With r2SCAN with HSE06 band edges + a hydrogenic model with r2SCAN's band mass, we obtain for Cl on O's site in α-Ga2O3 [R-3c] (in the growth that favours it most, with chemical potentials relative to the elements of -1.77 eV for Cl and -3.34 eV for O) (remark: not converged with the cell's size; not checked against measurements) a charge-state 0 formation energy (EF at the VB maximum) of 3.86 eV.
Calculations on Zr on Al's site in In3AlAs4 [P-43m] (an ordered alloy, in the growth that favours it most, with chemical potentials relative to the elements of -2 eV for Zr and -0.49 eV for Al) with r2SCAN+rVV10 with HSE06 band edges + a hydrogenic model with r2SCAN's band mass (remark: not checked against measurements) yield a charge-state 0 formation energy (EF at the VB maximum) of 2.00 eV.